First-principles data

a-InGaZnO4 obtained at a quenching rate of 270 K ps⁻¹, In atom (neighbours O at 2.08, 2.08, 2.29 and 2.38 Å; nearest metal Ga at 3.19 Å; 2.04 Å from the defect) with the most spin in its sphere at an O vacancy (charge +1; the missing O was bonded to 2 In and 1 Ga; nearest metals In at 2.0 Å, In at 2.1 Å, Ga at 2.3 Å, Ga at 3.5 Å and In at 3.8 Å) by HSE06 on r2SCAN geometries (remark: not checked against measurements; a learned potential made the glass; this method's Ga and In couplings were 30 to 70% too small in two measured radicals; the isotropic part lacks core polarization; this form is never the stable one in HSE06) -> isotropic ¹¹⁵In hyperfine coupling 4660 MHz, principal ¹¹⁵In hyperfine value (smallest in size) 4569 MHz, principal ¹¹⁵In hyperfine value (middle in size) 4573 MHz, principal ¹¹⁵In hyperfine value (largest in size) 4838 MHz
a-In–Ga–Zn–O with cation ratio In:Ga:Zn = 1:2:1, In atom (neighbours O at 2.09, 2.15, 2.55 and 2.64 Å; nearest metal In at 3.14 Å; 2.6 Å from the defect) with the most spin in its sphere at an O vacancy holding one H (charge 0; as H on metal; the missing O was bonded to 1 In and 2 Zn; nearest metals Zn at 1.8 Å, Zn at 1.8 Å, In at 2.6 Å, Ga at 3.3 Å and Ga at 3.7 Å) by HSE06 on r2SCAN geometries (remark: not checked against measurements; a learned potential made the glass; this method's Ga and In couplings were 30 to 70% too small in two measured radicals; the isotropic part lacks core polarization; this form is never the stable one in HSE06) -> isotropic ¹¹⁵In hyperfine coupling 8398 MHz, principal ¹¹⁵In hyperfine value (smallest in size) 8321 MHz, principal ¹¹⁵In hyperfine value (middle in size) 8333 MHz, principal ¹¹⁵In hyperfine value (largest in size) 8541 MHz
amorphous InGaO_x (In/Ga = 3/1), In atom (neighbours O at 2.10, 2.11, 2.17, 2.19 and 2.44 Å; nearest metal In at 3.23 Å; 3.72 Å from the defect) at an O vacancy (charge +1; the missing O was bonded to 4 In; nearest metals In at 2.0 Å, In at 2.2 Å, In at 2.3 Å, In at 3.0 Å and Ga at 3.2 Å) by LAK on r2SCAN geometries (remark: not checked against measurements; a learned potential made the glass; it may ionize in a larger cell; the isotropic part lacks core polarization; this form is never the stable one in HSE06) -> isotropic ¹¹⁵In hyperfine coupling 138 MHz, principal ¹¹⁵In hyperfine value (smallest in size) 137 MHz, principal ¹¹⁵In hyperfine value (middle in size) 138 MHz, principal ¹¹⁵In hyperfine value (largest in size) 140 MHz
amorphous InGaO_x (In/Ga = 1/2), In atom (neighbours O at 2.14, 2.17, 2.18, 2.19, 2.24 and 2.32 Å; nearest metal Ga at 3.10 Å; 4.77 Å from the defect) at an O vacancy holding one H (charge 0; as H on metal; the missing O was bonded to 2 In and 1 Ga; nearest metals Ga at 1.6 Å, In at 2.2 Å, In at 2.7 Å, Ga at 3.1 Å and Ga at 3.4 Å) by r2SCAN (remark: not checked against measurements; a learned potential made the glass; this method's Ga and In couplings were 30 to 70% too small in two measured radicals; the isotropic part lacks core polarization; this form is never the stable one in HSE06) -> isotropic ¹¹⁵In hyperfine coupling 103 MHz, principal ¹¹⁵In hyperfine value (smallest in size) 101 MHz, principal ¹¹⁵In hyperfine value (middle in size) 101 MHz, principal ¹¹⁵In hyperfine value (largest in size) 109 MHz
amorphous In-Ga-Zn oxide (In:Ga:Zn = 1:1:4), In atom (neighbours O at 2.11, 2.13, 2.14, 2.22 and 2.27 Å; H at 1.98 Å; nearest metal Zn at 3.15 Å; 1.98 Å from the defect) at interstitial H (charge 0; as H on metal; nearest metals Zn at 1.7 Å, In at 2.0 Å, Zn at 2.7 Å, In at 2.8 Å and Zn at 3.2 Å) by LAK on r2SCAN geometries (remark: a learned potential made the glass; the structure isn't a minimum in HSE06; the isotropic part lacks core polarization; this form is never the stable one in HSE06) -> isotropic ¹¹⁵In hyperfine coupling -195 MHz, principal ¹¹⁵In hyperfine value (smallest in size) -177 MHz, principal ¹¹⁵In hyperfine value (middle in size) -203 MHz, principal ¹¹⁵In hyperfine value (largest in size) -204 MHz
amorphous In-Ga-Zn oxide (In:Ga:Zn = 2:1:1), In atom (neighbours O at 2.06, 2.07, 2.09, 2.15 and 2.19 Å; nearest metal In at 3.08 Å; 4.14 Å from the defect) at an O vacancy holding one H (charge 0; as H on metal; the missing O was bonded to 1 In, 1 Ga and 1 Zn; nearest metals Zn at 2.0 Å, Ga at 2.2 Å, In at 2.2 Å, Ga at 3.0 Å and Zn at 3.5 Å) by HSE06 on r2SCAN geometries (remark: not checked against measurements; a learned potential made the glass; the structure isn't a minimum in HSE06; it may ionize in a larger cell; this method's Ga and In couplings were 30 to 70% too small in two measured radicals; the isotropic part lacks core polarization; this form is never the stable one in HSE06) -> isotropic ¹¹⁵In hyperfine coupling 67.8 MHz, principal ¹¹⁵In hyperfine value (smallest in size) 65.2 MHz, principal ¹¹⁵In hyperfine value (middle in size) 65.5 MHz, principal ¹¹⁵In hyperfine value (largest in size) 72.7 MHz
a-In–Ga–Zn–O with cation ratio In:Ga:Zn = 3:2:1, In atom (neighbours O at 2.03, 2.05, 2.17, 2.21, 2.32 and 2.47 Å; nearest metal In at 3.07 Å; 4.85 Å from the defect) at an O vacancy holding two H (charge +1; as H2; the missing O was bonded to 2 In, 1 Ga and 1 Zn; nearest metals Ga at 2.0 Å, Zn at 2.6 Å, In at 2.8 Å, In at 3.1 Å and In at 3.6 Å) by HSE06 on r2SCAN geometries (remark: not checked against measurements; a learned potential made the glass; it may ionize in a larger cell; this method's Ga and In couplings were 30 to 70% too small in two measured radicals; the isotropic part lacks core polarization; this form is never the stable one in HSE06) -> isotropic ¹¹⁵In hyperfine coupling 184 MHz, principal ¹¹⁵In hyperfine value (smallest in size) 182 MHz, principal ¹¹⁵In hyperfine value (middle in size) 182 MHz, principal ¹¹⁵In hyperfine value (largest in size) 189 MHz
amorphous In-Ga-Zn oxide (In:Ga:Zn = 1:1:2), In atom (neighbours O at 2.09, 2.09, 2.28 and 2.34 Å; nearest metal Zn at 3.00 Å; 1.6 Å from the defect) with the most spin in its sphere at an O vacancy holding one H (charge 0; as H on metal; the missing O was bonded to 1 In and 2 Zn; nearest metals In at 1.6 Å, Zn at 2.2 Å, Zn at 2.4 Å, Zn at 3.1 Å and Ga at 3.4 Å) by LAK on r2SCAN geometries (remark: not checked against measurements; a learned potential made the glass; it may ionize in a larger cell; the isotropic part lacks core polarization; this form is never the stable one in HSE06) -> isotropic ¹¹⁵In hyperfine coupling 3378 MHz, principal ¹¹⁵In hyperfine value (smallest in size) 3297 MHz, principal ¹¹⁵In hyperfine value (middle in size) 3304 MHz, principal ¹¹⁵In hyperfine value (largest in size) 3533 MHz
a-In–Ga–Zn–O with cation ratio In:Ga:Zn = 5:1:6, In atom (neighbours O at 2.13, 2.15, 2.15, 2.20, 2.22 and 2.42 Å; nearest metal Zn at 3.02 Å; 4.27 Å from the defect) at an O vacancy (charge +1; the missing O was bonded to 1 In, 1 Ga and 2 Zn; nearest metals Zn at 1.8 Å, Zn at 1.8 Å, In at 2.6 Å, Ga at 2.9 Å and Zn at 3.5 Å) by r2SCAN (remark: not checked against measurements; a learned potential made the glass; it may ionize in a larger cell; this method's Ga and In couplings were 30 to 70% too small in two measured radicals; the isotropic part lacks core polarization; this form is never the stable one in HSE06) -> isotropic ¹¹⁵In hyperfine coupling 76.8 MHz, principal ¹¹⁵In hyperfine value (smallest in size) 76.4 MHz, principal ¹¹⁵In hyperfine value (middle in size) 76.5 MHz, principal ¹¹⁵In hyperfine value (largest in size) 77.5 MHz
amorphous In-Zn oxide (In:Zn = 1:1), In atom (neighbours O at 2.09, 2.14, 2.14, 2.14 and 2.25 Å; nearest metal In at 2.92 Å; 4.5 Å from the defect) at an O vacancy (charge +1; the missing O was bonded to 3 In; nearest metals In at 1.9 Å, In at 2.1 Å, In at 2.7 Å, Zn at 3.0 Å and Zn at 3.3 Å) by LAK on r2SCAN geometries (remark: not checked against measurements; a learned potential made the glass; the isotropic part lacks core polarization; this form is never the stable one in HSE06) -> isotropic ¹¹⁵In hyperfine coupling -27.0 MHz, principal ¹¹⁵In hyperfine value (smallest in size) -25.7 MHz, principal ¹¹⁵In hyperfine value (middle in size) -27.4 MHz, principal ¹¹⁵In hyperfine value (largest in size) -27.8 MHz
a-In–Ga–Zn–O with cation ratio In:Ga:Zn = 1:4:1, In atom (neighbours O at 2.13, 2.29, 2.31 and 2.32 Å; nearest metal Ga at 3.14 Å; 1.23 Å from the defect) with the most spin in its sphere at an O vacancy (charge +1; the missing O was bonded to 1 In and 2 Ga; nearest metals In at 1.2 Å, Ga at 2.6 Å, Ga at 3.1 Å, Ga at 3.3 Å and Zn at 3.4 Å) by HSE06 on r2SCAN geometries (remark: not checked against measurements; a learned potential made the glass; this method's Ga and In couplings were 30 to 70% too small in two measured radicals; the isotropic part lacks core polarization; this form is never the stable one in HSE06) -> isotropic ¹¹⁵In hyperfine coupling 8652 MHz, principal ¹¹⁵In hyperfine value (smallest in size) 8568 MHz, principal ¹¹⁵In hyperfine value (middle in size) 8575 MHz, principal ¹¹⁵In hyperfine value (largest in size) 8813 MHz
a-In–Ga–Zn–O with cation ratio In:Ga:Zn = 3:1:1, In atom (neighbours O at 2.06, 2.13, 2.16, 2.19 and 2.22 Å; nearest metal In at 3.22 Å; 2.58 Å from the defect) at an O vacancy holding one H (charge 0; as H on metal; the missing O was bonded to 4 In; nearest metals In at 2.1 Å, In at 2.1 Å, In at 2.6 Å, In at 2.6 Å and In at 2.9 Å) by r2SCAN (remark: not checked against measurements; a learned potential made the glass; it may ionize in a larger cell; this method's Ga and In couplings were 30 to 70% too small in two measured radicals; the isotropic part lacks core polarization; this form is never the stable one in HSE06) -> isotropic ¹¹⁵In hyperfine coupling 293 MHz, principal ¹¹⁵In hyperfine value (smallest in size) 279 MHz, principal ¹¹⁵In hyperfine value (middle in size) 282 MHz, principal ¹¹⁵In hyperfine value (largest in size) 319 MHz